GGA-PBEsol predicts that Si3Se4 (Pbam, #55) (under uniaxial strain of -1.6% in the [010] direction) has a uniaxial stress, positive in tension of -1.855 GPa.
SCAN+rVV10 predicts that MgRh5 (Cmmm, #65) has a density of states within about 0.2 eV of the Fermi level of 1.141 states/eV per atom.
r²SCAN gives RuNi3Nb8 (C2/m, #12) (ε_biax = -3% in the (001) plane) a longest distance from Ni to its first shell of neighbours of 2.832 Å and a strain normal to the (001) plane of 3.439 %.
PET-OMAD-S (machine-learned potential) gives Y4S2TeSeH4 (C2/m, #12) a lowest optical phonon at the zone centre (negative if imaginary) of 117.4 cm⁻¹.